DFT results

| compound | space group | system | functional | substitution energy [eV] |
|---|---|---|---|---|
| Ni2HfSi2 | I4/mmm | Bi dopant on a Hf site, 1 of 5 replaced | GGA-PBEsol | 4.18 |